At the r²SCAN+rVV10 level, a vacuum-separated Hf0.5Zr0.5O2 (010) slab containing 2 cation planes and constructed from the non-centrosymmetric orthorhombic structure (space group Pca2_1) (P ∥ c, alternating Hf/Zr planes, 2 H2O(ads)/27 Å² on each face) (remark: not checked against measurements) shows a surface stress along the cell's 5.06 Å edge (positive if tensile) of -1.16 N/m.